Calculated properties

Compound & Symmetry & Case & Functional & Remark & Substitution energy [eV] \\
\hline
ScRhCu2 & P4/mmm & Mn substituting for Rh, 1 in 8 & PET-OMat-S (machine-learned potential) & - & 1.96 \\
alpha-SnO & P4/nmm & Mo substituting for Sn, 1 in 16 & HSE06 & doubtful: it includes the strain energy of another functional's geometry & 1.77 \\
HfSi$_{2}$ & C2/c & Ag substitutional on Hf (Ag$_\text{Hf}$), 1 in 10 & MACE-MPA-0 (machine-learned potential) & - & 4.18 \\
purple plague (AuAl$_{2}$) & - & Hf substitutional on Au (Hf$_\text{Au}$), 1 in 16 & r2SCAN & doubtful & 3.26 \\
scheelite ScVO$_{4}$ & - & Pt substitutional on vanadium (Pt$_\text{V}$), 1 in 4 & PBEsol & - & 8.29 \\
TaNi3 & Pm-3n & Cu substituting for Ni, 1 in 24 & MACE-MPA-0 (machine-learned potential) & - & 0.47 \\
Zr$_{2}$GaSb$_{3}$ & P-4m2 & Ta substitutional on Zr (Ta$_\text{Zr}$), 1 in 8 & HSE06 & doubtful: it includes the strain energy of another functional's geometry & 1.41 \\
Y$_{2}$CrMoCSi$_{2}$ & Cm & vanadium substitutional on Cr, 1 in 4 & r²SCAN+rVV10 & doubtful: it includes the strain energy of another functional's geometry & -0.67 \\
TiMo$_{2}$Si$_{2}$C$_{5}$ & R3m & Ta substitutional on Ti (Ta$_\text{Ti}$), 1 in 4 & r2SCAN & - & 0.48 \\
BeGePAs & Cc & Sb substitutional on P (Sb$_\text{P}$), 1 in 8 & HSE06 & doubtful: it includes the strain energy of another functional's geometry & 1.09 \\
GaTaO$_{4}$ & Cmmm & N substitutional on O (N$_\text{O}$) (next to 1 Ga and 2 Ta), 1 in 16 & HSE06 & - & 4.97 \\
Sr6PtNi & P-31c & Ir substituting for Pt, 1 in 4 & PBEsol & - & 1.53 \\
LuTaO4 & C2/m & S substituting for O (next to 1 Lu and 2 Ta), 1 in 24 & optB86b-vdW & doubtful: it includes the strain energy of another functional's geometry & 4.07 \\
Hg$_{2}$ZnSTe$_{2}$ & Cm & Sb substitutional on Te (Sb$_\text{Te}$) (site 2 of 4), 1 in 12 & HSE06 & doubtful: it includes the strain energy of another functional's geometry & 1.28 \\
skippenite (Bi$_{2}$Se$_{2}$Te) & R-3m & Ta substitutional on Bi (Ta$_\text{Bi}$), 1 in 14 & OFR2 & doubtful: it includes the strain energy of another functional's geometry & 0.68 \\
ordered chalcopyrite ZnSnP$_{2}$ & - & Hf substitutional on Zn (Hf$_\text{Zn}$), 1 in 8 & PET-OMat-S (machine-learned potential) & - & 0.45 \\